Calculated properties

| formula | symmetry | system | theory | Be displacement from the ideal lattice site [Å] |
|---|---|---|---|---|
| ZnInGaO4 | R3m | Be substitutional on Zn (BeZn), ordered approximant, zero net defect charge | r²SCAN | 0.05 |
| cubic BAs | F-43m | Be substitutional on B (BeB), charge state -1 | r²SCAN | 0.00 |